Computed values

At the DFT-HSE06 level, O vacancy with added F near the amorphous HfO2/amorphous InGaZn4O7 interface (0.9 Å into the a-InGaZn4O7 from interface 2) (remark: one site in one model; not checked against measurements) shows a binding energy relative to interstitial F 6.1 Å into amorphous InGaZn4O7, bound positive, Fermi level at the amorphous InGaZn4O7 conduction band edge of 1.55 eV.